removal of PH3 from gaseous W(CO)4(PH3) to leave W(CO)4 | PBE0-D3(BJ)//ωB97X-D3(BJ) (remark: not checked against measurements) | dissociation energy at 0 K: 1.68 eV
TaOF3 → TaF3 + O (gas phase) | ωB97M-V//ωB97X-D3(BJ) (remark: not checked against measurements) | dissociation energy at 0 K: 7.77 eV